DFT results

When CH3F on (2×1) Si0.5Ge0.5(100) with the dimer dangling bonds saturated by hydrogen, one H per dimer atom (molecularly adsorbed at 0.82 per nm²) is calculated with HSE06-D3//r2SCAN+rVV10 (remark: not checked against measurements; one random arrangement of the alloy), the energy of adsorption, negative when adsorption is favorable is -0.22 eV.
We ran r2SCAN + Landauer transport on the [1-10]-tilt symmetric (111) grain boundary in MoSi2 (C11b structure) (remark: this method missed its lab check on pure metals' clean boundaries; sensitive to the cell, as the crystal has few channels) and found that its AR is 14.0 fΩ m², its mean probability of electron backscattering at the interface is 63.0 % and its Landauer conductance per unit area is 0.04507 ×10¹⁵ S/m².
We ran GGA-PBEsol on rutile TiO2 with 2 Gd for Ti and 1 O vacancy in 16 formula units (lowest arrangement found, stress-free, space group P1, the ideal rutile cell's axes a ≤ b) (remark: not checked against measurements; the rutile cell is partly reconstructed; the rutile cell can't hold a distortion that may lower it) and found that its lattice parameter a is 4.646 Å, its unit-cell dimension b is 4.669 Å, its c is 3.046 Å, its volume per f.u. is 32.99 Å3 and its maximum angular distortion of the unit cell from 90° is 3.3 deg.
We ran r²SCAN on a Ga atom (bonded to 4 O; 3.58 Å from the defect) at an O vacancy holding one H (charge +1; as H on metal; the missing O was bonded to 1 In, 1 Ga and 2 Zn; nearest metals Ga at 1.7 Å, Zn at 2.1 Å, Zn at 2.3 Å, In at 2.8 Å and Ga at 3.5 Å) in In-Ga-Zn oxide (amorphous, 1:3:2 metal atomic ratio) (remark: such values missed their lab check; a learned potential made the glass) and found that its ⁷¹Ga C_Q is 8.5 MHz and its quadrupolar asymmetry parameter ηQ is 0.61.
When α-Al2O3(0001) (initially bare) at a coverage of 2.9 HBr/nm² (surface area of 1.37 nm² per cell) is calculated with HSE06//r2SCAN+rVV10, the E_vac(modified) − E_vac(unmodified), each relative to the potential deep in the slab is 2.03 eV.
We ran r²SCAN on an O atom (neighbours Zn at 2.02 Å (which has 3 O), Zn at 2.03 Å (5 O), In at 2.06 Å (5 O), In at 2.15 Å (5 O); 2.67 Å from the defect) at an O vacancy (charge 0; the missing O was bonded to 3 In and 1 Zn; nearest metals Zn at 1.8 Å, In at 2.0 Å, In at 2.5 Å, In at 2.7 Å and Zn at 2.8 Å) in amorphous ternary oxide containing indium and zinc in a mole ratio of 1 to 1 (remark: such values missed their lab check; a learned potential made the glass) and found that its C_Q (e²qQ/h) of ¹⁷O is -2.59 MHz and its quadrupolar asymmetry parameter ηQ is 0.83.
When the reaction Ga(CH3)3(g) + H* → Ga(CH3)2* + CH4(g) (exchange with a surface group; the molecule's C atom bonds to the surface group's H atom, and the rest of the molecule stays on the surface) at a surface N atom on H-covered (000-1) surface of AlN (75% H coverage of the top-layer atoms, lateral cell area 1.00 nm²) is calculated with transition-state theory on ωB97M-V//r2SCAN+rVV10 (remark: not checked against measurements), the log10(rate/s⁻¹) per free site from the gas at 1 Torr, 1100 °C is 0.5, the log10(rate/s⁻¹) per free site from the gas at 1 Torr, 1350 °C is 0.5, the log10(rate/s⁻¹) per free site from the gas at 1 Torr, 1600 °C is 0.6, the log10 of the surface reaction rate constant in s⁻¹, starting from the adsorbed state, at 1100 °C is 8.3, the log10 of the surface reaction rate constant in s⁻¹, starting from the adsorbed state, at 1350 °C is 9.2 and the log10 of the surface reaction rate constant in s⁻¹, starting from the adsorbed state, at 1600 °C is 9.9.
We ran rev-vdW-DF2//r2SCAN+rVV10 on the reaction [C4H10O3P]H* + Hf(OtBu)4 → [C4H10O3P]Hf(OtBu)3* + tBuOH (Hf(OtBu)4 = tetrakis(tert-butoxo)hafnium) at a full inhibitor layer of butylphosphonic acid (bound by BuPO3H2 → PC4H10O3* + ½ H2; 5.4 per nm²), less one molecule per cell, on clean W(110) (A = 1.48 nm² per cell) (remark: not checked against measurements; a product has no bond to the surface, and might desorb; the reference layer relaxed to a lower form) and found that its adsorbed-product state energy with respect to the isolated reactants is -0.41 eV and its reaction energy from the separated reactants to the separated products is 0.22 eV.
When an unsupported 8-cation-layer (011) slab cleaved from ferroelectric o-Hf0.5Zr0.5O2 (Pca21) (1 × (F⁻ adsorbate on the positive side, substitutional F at an O site on the negative side) per 37 Å² cell, Hf and Zr occupying alternate planes, polar along c) is calculated with r2SCAN+rVV10 (remark: not checked against measurements), the ratio of mid-film to bulk polar displacement along the bulk polar direction is 105 %, the absolute in-plane polar displacement of the cations with respect to the anions at mid-film is 0.212 Å and the out-of-plane cation displacement relative to the anions at the slab centre (towards the positive face) is 0.217 Å.
We ran r²SCAN on an O atom (bonded to 3 In and 1 Zn; 2.89 Å from the defect) at interstitial H (charge -1; as H on metal; nearest metals Zn at 1.7 Å, In at 2.3 Å, In at 2.4 Å, In at 2.5 Å and In at 3.0 Å) in In-Ga-Zn oxide (amorphous, 4:1:1 metal atomic ratio) (remark: such values missed their lab check; a learned potential made the glass; usually not the lowest form at this charge; includes a lasting rearrangement of the glass) and found that its C_Q (e²qQ/h) of ¹⁷O is 2.53 MHz and its quadrupolar asymmetry parameter ηQ is 0.71.
When the reaction CH2NH2* → CHNH2* + H* on Al/Co-terminated CoAl(110) is calculated with rev-vdW-DF2 (remark: this method missed its lab check), the forward activation barrier from the adsorbed reactant is 0.21 eV.
We ran rev-vdW-DF2 on Ru(PF2)2(PF3) adsorbed on the Ru(0001) surface (remark: this method missed its lab check; a ligand is bound by another atom than usual) and found that its ΔE_form (ref. Ru(s), HF(g), PH3(g), H2(g)) is -7.75 eV.
We ran HSE on Ga12 Pt1 Y4 (Im-3m) (r2SCAN lattice parameters and atomic positions) and found that its ⟨vF⟩ is 7.68 ×10⁵ m/s.
We ran r2SCAN ΔSCF on r2SCAN+rVV10 geometries on a surface O atom (bonded to 2 Zr, and to Hf of the adsorbate; 0.3 Å below the adsorbate-free surface's top heavy atom) beside the adsorbed product of the step O-H* + O-Hf(C5H5)(NMe2)2* → (O)2Hf(C5H5)(NMe2)* + HNMe2 (earlier: HfCp(NMe2)3 binds at O-H and loses NMe2 as HNMe2) on hydroxylated monoclinic ZrO2 (-111) facet with 4.5 μ-OH groups per nm² (areal coverage of 0.75 per square nanometer) (remark: its lab check passed, but had no case like this; the product may have lower forms) and found that its O 1s binding energy (referenced to the vacuum level of the adsorbate-free surface, calibrated to one measured line) is 534.71 eV, its XPS chemical shift of O 1s from the substrate component is 0.05 eV, its initial-state contribution to the O 1s core-level shift relative to the substrate peak is -0.02 eV and its final-state relaxation term in BE(O 1s) − BE(substrate O 1s) is 0.07 eV.
We ran r²SCAN on wurtzite GaN with Ca on 16.7% of the cation sites and Zr on 16.7% of the cation sites (stress-free, one quasi-random Ga32Ca8Zr8N48 cell) (remark: the same calculation in HSE06 missed its lab check) and found that its theoretical E_gap (counting any defect levels) is 1.71 eV.
We ran r2SCAN+rVV10 on the reaction GaCl3(g) + NH2* → NH(GaCl2)* + HCl(g) (exchange with a surface group; the two bonds swap partners) at a surface Ga atom on otherwise H-terminated GaN(0001) (H-covered to 0.75 monolayer, next to an H-covered Ga, 1.05 nm² periodic surface cell) (remark: the surface rearranged as it relaxed) and found that its transition-state Bader charge of the reacting N atom is -1.39 e, its transition-state Bader charge of the reacting H atom is 0.45 e, its transition-state Bader charge of the reacting Ga atom is 1.61 e and its transition-state Bader charge of the reacting Cl atom is -0.62 e.
We ran r²SCAN on an In atom (bonded to 6 O; 3.87 Å from the defect) at an O vacancy holding one H (charge +1; as H on metal; the missing O was bonded to 1 In, 1 Ga and 2 Zn; nearest metals Zn at 1.8 Å, Zn at 2.1 Å, In at 2.5 Å, Ga at 2.9 Å and Zn at 3.4 Å) in In-Ga-Zn oxide (amorphous, 4:2:3 metal atomic ratio) (remark: such values missed their lab check, which had only other elements; a learned potential made the glass) and found that its C_Q (e²qQ/h) of ¹¹⁵In is -155 MHz and its quadrupolar asymmetry parameter ηQ is 0.81.
We ran PBEsol ΔSCF on r2SCAN+rVV10 geometries on a surface Co atom (bonded to 5 Si, and to O of the adsorbate; 0.5 Å below the adsorbate-free surface's top heavy atom) beside reacted O3 (split into 2 × O (on Si) and O (on Co and Si)) on clean CoSi2(111) surface with Si–Co–Si trilayer termination (areal coverage of 0.91 per square nanometer) (remark: its lab check passed, but had no case like this; its calibration, in a metal, may not carry over; other products may be lower) and found that its Co 2p3/2 BE (vs. EF, one-point calibration to experiment) is 778.16 eV.
When the gas-phase dissociation ScH(vinyl)2 → Sc(vinyl)2 + H is calculated with PBE0-D3(BJ)//ωB97X-D3(BJ) (remark: not checked against measurements), the BDE at 0 K is 3.04 eV.
We ran HSE06 on r2SCAN geometries on an O atom (neighbours Ga at 1.88 Å (which has 4 O), Ga at 1.91 Å (4 O), Ga at 1.92 Å (4 O); 2.91 Å from the defect) at an O vacancy (charge +1; the missing O was bonded to 1 Ga and 2 Zn; nearest metals Ga at 1.6 Å, Zn at 1.6 Å, Zn at 2.5 Å, Ga at 3.3 Å and Ga at 3.3 Å) in amorphous ternary oxide containing gallium and zinc in a mole ratio of 1 to 1 (remark: not checked against measurements; a learned potential made the glass; this form is never the stable one in HSE06) and found that its ¹⁷O isotropic hfcc is -94.0 MHz, its smallest-magnitude ¹⁷O A-tensor principal component is -81.0 MHz, its ¹⁷O hyperfine tensor eigenvalue of second-largest magnitude is -81.0 MHz and its largest-magnitude principal value of the ¹⁷O hyperfine tensor is -119 MHz.
We ran r2SCAN on r2SCAN+rVV10 geometries on one H2O molecule in densified amorphous SiO2 (at one cell's lowest site, centred 2.74 Å from the nearest atom of the undisturbed glass, closest contact H to O 2.10 Å) (remark: not checked against measurements; the glass is a bond-switching model) and found that its insertion energy (from the gas phase, negative when bound) is -0.40 eV.
We ran r2SCAN+rVV10 on polar orthorhombic HfO2 (space group 29) with cation-site Ba at 3.12% and compensating O vacancies on 1.56% of the O sublattice (single-domain (001) epitaxial film at -1% in-plane biaxial strain, single Hf31BaO63 SQS, 1 ∥ long axis, 3 ∥ polarization defined relative to the fluorite phase) (remark: not checked against measurements) and found that its elastic modulus C11 is 425 GPa, its elastic modulus C22 is 383 GPa, its elastic modulus C33 is 395 GPa, its elastic modulus C23 is 132 GPa, its elastic modulus C13 is 127 GPa and its elastic modulus C12 is 169 GPa.
When the aqueous equilibrium [Cd(H2O)7]²⁺ + C2H3N3 ⇌ [Cd(C2H3N3)(H2O)5]²⁺ + 2 H2O (ligand, in any protonation state: 1,2,4-triazole) is calculated with ωB97M-V/SMD//B3LYP-D4 with 12 explicit outer waters plus a DLPNO-CCSD(T) correction found without them (remark: the same calculation in ωB97M-V/SMD missed its lab check; the method's mean absolute error on like measurements is 2.3 log units), the base-10 logarithm of the binding constant K at 25 °C is 4.7.
We ran HSE06 on r2SCAN geometries on crystalline InGaZnO4 (R3m) at a substitutional W doping level of 3.1×10²¹/cm³ (In-site fraction 25%) (Ga and Zn on separate crystal planes, periodically arranged neutral dopants, cell fixed to the undoped r2SCAN one, spin-orbit interaction omitted) (remark: this method missed its lab check; dopant states pin the Fermi level, so the carrier count is an estimate) and found that its Fermi level position above the VBM is 3.492 eV and its doping-induced increase in optical bandgap is 0.498 eV.